Computed values

Q: What does r2SCAN on HSE06 geometries give for a nitrogen–nitrogen defect pair (NO–NO) in MgO (charge +2, spin 1, about D2h symmetry, nucleus: Mg with 5 O at 2.03 to 2.11 Å and 1 N at 2.34 Å, 2.34 Å from the atom with the most spin, mean of 4 alike)?
A: The ²⁵Mg quadrupolar coupling constant CQ is 4.25 MHz and the ∫(ρ↑ − ρ↓) dV over the atom's Voronoi cell is 0.025 electrons.